- (101) surface of α-cristobalite SiO2 with 4.9 Q³ silanols per nm², reaction O-Sn(OMe)3* + NH3 → O-Sn(NH2)(OMe)2* + MeOH (co-reactant's ligand exchange; following O-H* + Sn(OMe)4 → O-Sn(OMe)3* + MeOH; the grafted Sn is bonded to one O and one OH of the surface), calculated in a cell of 1.63 square nanometers: r2SCAN+rVV10 energy of the slab's highest occupied state with respect to vacuum after reaction and desorption of any gaseous byproduct -6.91 eV, lowest unoccupied energy level of the product slab with respect to vacuum, without any gaseous by-product -2.45 eV, reaction-induced change in the cell's outward surface dipole, with any gaseous byproduct removed, relative to the surface before the step 0.00 e Å